First-principles data

Task: estimate the r²SCAN result for W$_3$SiN$_5$ in P$\bar{3}$.
Answer: formation energy -0.73 eV/atom

Q: What does r²SCAN give for potassium aurate (KAuO$_2$) in Pmna?
A: The formation energy is -0.82 eV/atom.

Task: estimate the r²SCAN result for RbSr2AsI2 in P-3m1.
Answer: formation energy -1.69 eV/atom

Task: estimate the r²SCAN result for ZrMoO4 in I41md.
Answer: formation energy -2.81 eV/atom